Simulation summary

Within harmonic transition-state theory on rev-vdW-DF2, the decomposition of surface-bound MoF6 to surface-bound MoF5 and F on Mo(110) with 3.6 coadsorbed CH3 per nm² (surface cell area 1.12 nm²) (remark: this method missed its lab check on clean surfaces' barriers; any barrier to entering the layer is left out; the saddle is mainly another motion than the bond's breaking; may be too fast, as any rise to the separated fragments isn't counted; further bonds break past the saddle) is found to have a log10 γ (reaction probability per gas-phase collision with the surface, no blocking by the layer, 300 °C) of 0.0. Within harmonic transition-state theory on optB88-vdW//rev-vdW-DF2, the reaction Ru(C6H6)(chd)* → Ru(chd)* + C6H6* on Ru(10-15) precovered with 5.9 CO per nm² (1.69 nm² cell, chd: 1,3-cyclohexadiene) (remark: the same calculation in rev-vdW-DF2 missed its lab check on clean surfaces' barriers; the barrier may be too high, as the path starts above the reactants' lowest state; any barrier to entering the layer is left out; may be too fast, as any rise to the separated fragments isn't counted) is found to have a log10 γ (reaction probability per gas-phase collision with the surface, no blocking by the layer, 300 °C) of 0.0.